Formula & Case & Theory & Remark & Result \\
\hline
In-Ga-Zn oxide (amorphous, 4:1:1 metal atomic ratio) & In atom (bonded to 5 O; 3.37 Å from the defect) at an O vacancy holding one H (charge -1; as H on metal; the missing O was bonded to 3 In and 1 Ga; nearest metals In at 1.6 Å, In at 1.7 Å, In at 2.5 Å, In at 3.3 Å and In at 3.4 Å) & HSE06 on r2SCAN geometries & such values missed their lab check, which had only other elements; a learned potential made the glass; it may ionize in a larger cell; metals trap two of the electrons, and in HSE06 such forms are almost never as stable as charge +1 & indium-115 quadrupolar coupling C_Q 187 MHz \\
gas-phase ion-pair formation e⁻ + Mg(iPr-amd) → Mg⁺ + iPr-amd⁻ + e⁻ & iPr-amd: N,N'-diisopropylacetamidinato & B2GP-PLYP-D3(BJ)//ωB97X-D3(BJ) & not checked against measurements & thermodynamic threshold energy at 0 K 8.23 eV \\
precursor complex for gas-phase conversion of Si(OCH$_{3}$)$_{3}$(CH$_{2}$CH$_{2}$CH$_{3}$) and C$_{6}$H$_{5}$OH into Si(OCH$_{3}$)$_{2}$(OC$_{6}$H$_{5}$)(CH$_{2}$CH$_{2}$CH$_{3}$) and CH$_{3}$OH & singlet; second reactant: a molecular model of a phenolic hydroxyl; surface modeled: an oxidised carbon mask, or a resist & PW6B95-D3(BJ)//ωB97X-D3(BJ) & not checked against measurements & enthalpy minus the summed enthalpies of the isolated reactants, all at 298 K -35.4 kJ mol⁻¹ \\
gas-phase reaction PtCl2 → PtCl + Cl & - & PBE0-D3(BJ) & not checked against measurements; spin-orbit coupling is treated only roughly & enthalpy of bond dissociation at 298 K 350.8 kJ mol⁻¹; molar reaction entropy Δ_rS_m at 298 K and 1 bar 136 J/(mol K) \\
amorphous SiO$_{2}$ with 4.1 OH/nm² & tricarbonyl(trimethylenemethane)ruthenium adsorbed on a full inhibitor layer of butanoic acid (bound by nPrCOOH + OH* → C4H7O2* + H2O; 3.4 per nm²), 1.45 nm² supercell & transition-state theory on HSE06-D3(BJ)//r2SCAN+rVV10 & not checked against measurements; one patch of a glass that a learned potential made; the slab has a lower form; with estimated vibrations & Arrhenius activation energy for molecular desorption (250 °C) 0.57 eV; decadic logarithm of the molecular desorption rate constant in s⁻¹ at 150 °C 10.7; decadic logarithm of the molecular desorption rate constant in s⁻¹ at 250 °C 12.0; decadic logarithm of the molecular desorption rate constant in s⁻¹ at 350 °C 12.9 \\
H/Ge(001)-(2×1) with ε∥ = +1.5% & reaction H* + H* → H2(g) (recombinative desorption) with one atom from each of two neighbouring top atoms that aren't dimerised (GeH-H and GeH-H), 2.64 nm² surface cell & HSE06-D3(BJ)//r2SCAN+rVV10 & not checked against measurements & net reaction energy to the desorbed, separated products 0.03 eV; reaction energy, final state = products on the surface before desorption 0.01 eV; product desorption energy 0.03 eV \\
the aqueous cleavage of the Si-Si bond of Si(OH)-Si at a corner of a ten-atom cage cut from silicon and capped with H, as on a (111) face (a cluster model of silicon) by HF2⁻ & 3 further explicit waters, etchant at 1 mol/L, associative path & ωB97M-V/SMD//B3LYP-D4 & this method missed its lab check & Gibbs free energy of activation ΔG‡ at 25 °C for the greatest climb from the reactants or any previously reached minimum 73.7 kJ mol⁻¹; log10 k (Eyring, per bond, k in s⁻¹, 25 °C, 1 M etchant) -0.1; common logarithm of the per-bond second-order rate constant k$_{2}$ in L mol⁻¹ s⁻¹ (Eyring theory, 25 °C, infinite dilution) -0.1 \\
the gas-phase ion-pair formation e⁻ + Ge(OMe)4 → Ge(OMe)3⁻ + OCH3⁺ (rearranged) + e⁻ & - & B2GP-PLYP-D3(BJ)//ωB97X-D3(BJ) & not checked against measurements & thermodynamic threshold energy at 0 K 8.61 eV \\
reaction NH3* → NH2* + H* on Ru(0001) precovered with 0.6 cymene per nm² & 1.59 nm² cell, cymene: p-cymene & rev-vdW-DF2 & this method missed its lab check on clean surfaces' barriers & activation energy (E$_{a}$) relative to the adsorbed reactant state 1.27 eV; E$_{a}$,rev (from separately adsorbed products) 1.48 eV \\
amorphous WO$_{3}$ with 4.1 OH/nm² (model of the native oxide on W) & reaction [C2H3O2]* + HfCl4 → Cl* + [C2H3O2]HfCl3 at a full inhibitor layer of acetic acid (bound by AcOH + OH* → C2H3O2* + H2O; 3.4 per nm²), less one molecule per cell,, 1.46 nm² supercell & r2SCAN+rVV10 & not checked against measurements; from a constrained structure, not a true saddle; one patch of a glass that a learned potential made & ΔE$_{TS}$ (vs. separated reactants) -0.28 eV \\
elementary step HCOOH* → HCOO* + H* on CO-covered Rh(111) with 9.9 preadsorbed CO per nm² & surface cell area 1.01 nm² & harmonic transition-state theory on rev-vdW-DF2 & this method missed its lab check on clean surfaces' barriers; the barrier may be too high, as the path starts above the reactants' lowest state & log₁₀ of the forward rate constant k$_{f}$ (s⁻¹) at 200 °C 4.5; log₁₀ of the forward rate constant k$_{f}$ (s⁻¹) at 300 °C 5.9; log₁₀ of the forward rate constant k$_{f}$ (s⁻¹) at 400 °C 6.9; log10 k$_{b}$ (s⁻¹ per site, unit coverages) at 300 °C 8.8 \\
CH$_{3}$CH$_{2}$CH(ads) → CH$_{3}$CH$_{2}$C(ads) + H(ads) on Si-terminated tetragonal MoSi$_{2}$(112) & - & harmonic transition-state theory on RPBE//rev-vdW-DF2 & - & log₁₀ of the forward rate constant k$_{f}$ (s⁻¹) at 200 °C 5.4; log₁₀ of the forward rate constant k$_{f}$ (s⁻¹) at 300 °C 6.8; log₁₀ of the forward rate constant k$_{f}$ (s⁻¹) at 400 °C 7.7; log10 k$_{b}$ (s⁻¹ per site, unit coverages) at 300 °C 3.6 \\
*Al(CH$_{3}$)$_{2}$Br → *Al(CH$_{3}$)$_{2}$ + *Br on Al$_{3}$Ti(110) (Al-terminated) & - & harmonic transition-state theory on RPBE//rev-vdW-DF2 & an adsorbate has partly split; only an estimate, as no saddle converged & log₁₀ of the forward rate constant k$_{f}$ (s⁻¹) at 200 °C 13.0; log₁₀ of the forward rate constant k$_{f}$ (s⁻¹) at 300 °C 13.1; log₁₀ of the forward rate constant k$_{f}$ (s⁻¹) at 400 °C 13.1 \\
BuNH2 adsorbed on diamond(100)-(2×1), with one H on each dimer atom & intact molecule, surface coverage 0.99 nm^-2 & HSE06-D3//r2SCAN+rVV10 & not checked against measurements & adsorption energy, negative when adsorption is favourable -0.43 eV \\
hydroxylated wurtzite ZnO(0001), with 5.6 bridging OH per nm² & S atom (in CH3O3S; bonded to 3 O and C) of the adsorbed product of the step OH* + MeSO3H → O3SMe* + H2O, coverage 0.92 per nm² & HSE06 ΔSCF on r2SCAN+rVV10 geometries & not checked against measurements; the slab has an unscreened polarization field; the product may have lower forms & S 2p3/2 core-level shift relative to S bonded to 3 O and C in gas-phase MeSO3H -2.35 eV \\
reactant complex of the gas-phase reaction Ru(EtCp)(dmpd) + Si(OH)4 → Ru(OSi(OH)3)(EtCp) + Hdmpd & singlet; second reactant: a molecular model of a silanol, in a model with no Si-H; surface modeled: silica; Hdmpd: 2,4-dimethyl-1,3-pentadiene, dmpd: 2,4-dimethylpentadienyl & r2SCAN-D4//ωB97X-D3(BJ) & not checked against measurements & enthalpy minus the summed enthalpies of the isolated reactants, all at 298 K -38.0 kJ mol⁻¹ \\